* N diffusion along the coincidence interface of Rh(111) with bcc Ta(110), 6:5 interface supercell, azimuthal rotation 19.5°, misfit strain of -0.4% and -2.4% taken up by Ta: RPBE (remark: the same calculation in r2SCAN missed its lab check; an idealized interface; the defect probably lies lower away from the interface; a lower state lies just beyond the searched zone) relative energy of interstitial N, referenced to the most stable N state there 0.00 eV